DFT results

Formula; Space group; System; Method; Result; experiment
Nb4CoGe; P4/mcc; spin-orbit: if heavy; isotropic Eliashberg theory in r2SCAN; isotropic Eliashberg T_c (r2SCAN, SOC-corrected where applicable) 3.6 K; -
TiGe7O16; P2/m; -; DFT-HSE06; computed energy gap including spin-orbit interaction 3.19 eV; -
Y3In3Sb2O14; C2/m; -; DFT-r2SCAN; volume per atom 12.7 Å^3/atom; -
MgZr4N6; C2/m; temperature: 300; Boltzmann equation in r2SCAN; "average κ_L at 300 K (BTE, r2SCAN) 4.60 W/m-K; lattice thermal conductivity along the least conductive direction at 300 K (BTE, r2SCAN) 3.23 W/m-K; anisotropy factor κ_lat(max)/κ_lat(min) at T = 300 K from the BTE with the r2SCAN meta-GGA 1.77; mean phonon Γ/ω (r2SCAN, 300 K) 3.7 %; fractional contribution of intermode tunnelling to κ_ph at T = 300 K from the phonon Boltzmann equation in r2SCAN 12.61 %"; -
ordered Mg0.5Hg0.5Te; R3m; -; r2SCAN+rVV10; "G-modulus 13 GPa; E-modulus 35 GPa"; -
CaAu; Cmcm; -; DFT-r2SCAN; heat of formation -0.85 eV atom⁻¹; -
CaZr2N3; P-3m1; -; DFT-r2SCAN; "smallest principal value of ħω_p 2.79 eV; principal plasma energy ratio ħω_p,mid/ħω_p,max 1; solar absorption efficiency of a flat surface 54 %; daylight transmittance at a film thickness of 200 nm 11 %; localised surface plasmon Q factor (−ε_1/ε_2) for 555 nm light 0.00; R at 555 nm 11 %"; -
4H-aluminum nitride; -; -; r2SCAN+rVV10; net magnetic moment μ 0.00 Bohr magnetons per atom; -
Ba2ZnBi2; Ibam; -; r2SCAN+rVV10; "ρ 6.76 g/cm^3; formation energy with respect to competing phases -35 meV per atom; cohesive energy E_c 3.18 eV atom⁻¹"; -
CdIr2Se4; Fd-3m; temperature: 300; DFT-r2SCAN; "largest principal value of the r2SCAN BTE lattice thermal conductivity tensor at 300 K 15.24 W/m-K; κ_L (avg., isotopically pure, 300 K, r2SCAN-BTE) 15.63 W/m-K; four-phonon scattering fraction for heat-carrying modes at 300 K from the Boltzmann transport equation with r2SCAN 6.3 %; κ-weighted median phonon MFP (r2SCAN, BTE, 300 K) 169.3 nm; κ_L along a at 300 K (BTE, r2SCAN) 15.24 W/m-K; phonon thermal conductivity along b at 300 K from r²SCAN Boltzmann transport calculations 15.24 W/m-K"; -
SrOs2O6; P-31m; temperature: 300, grain: 50; Boltzmann equation in r2SCAN; "mean phonon Γ/ω at 300 K (r2SCAN BTE) 1.25 %; fractional contribution of intermode tunnelling to κ_ph at T = 300 K from the phonon Boltzmann equation in r2SCAN 2.65 %"; -
BeSiO3; R-3c; temperature: 300, grain: 20, mass of: Be, mass: 1.0; Boltzmann equation in r2SCAN, with Be's mass set to 1; "share of κ_lat due to interband phonon tunnelling at 300 K (r2SCAN, Boltzmann equation, mass substitution on one element) 6.67 %; four-phonon contribution to the total scattering rate of heat-carrying phonons at 300 K with one element's mass modified (BTE, r2SCAN) 14.7 %; mean free path above which phonons carry half of the heat at 300 K (Boltzmann transport equation, r²SCAN, altered mass for one element) 32.2 nm; a-axis lattice thermal conductivity κ_lat at 300 K with mass substitution on one element (r2SCAN, phonon BTE) 15.04 W/m-K; b-axis lattice thermal conductivity at 300 K (BTE, r2SCAN) with the atomic mass of one element changed 15.04 W/m-K; κ_L along c at 300 K (r2SCAN BTE, mass of one atomic species changed) 21.58 W/m-K"; -
RhIrSe3; Pca21; -; r2SCAN+rVV10; "G-modulus 77 GPa; E-modulus 198 GPa"; -
OII-hafnium oxide; -; -; DFT-r2SCAN; "ρ 11.76 g/cm^3; formation energy with respect to competing phases 116 meV per atom; cohesive energy E_c 7.70 eV atom⁻¹"; "HfO2 (monoclinic, P21/c): cohesive energy 7.6959 eV per atom (0 K); HfO2 (phase not stated): density 10.01 g/cm³"
CaTiO3 (calcium titanate); Pna21; -; r2SCAN, of the electrons alone, at long wavelengths; "optical index n 2.309; double refraction 0.045"; CaTiO3 (perovskite, Pnma): refractive index 2.34 (at 589 nm), size of the birefringence 0.017 (at 589 nm)
RuGa4; Im-3m; -; r2SCAN+rVV10; volume per atom 18.3 Å^3/atom; -